Computed values

WRu2Ga (Fm-3m) was studied in LDA, where its density of states within about 0.2 eV of the Fermi level equals 1.243 states/eV per atom and its mean Fermi velocity equals 2.306 10⁵ m/s.

Hf3CN (R3m) was studied in r2SCAN (remark: doubtful: the average over energy may be far from the value at the Fermi level itself, and can even change the other way), where its density of states within about 0.2 eV of the Fermi level equals 0.545 states/eV per atom.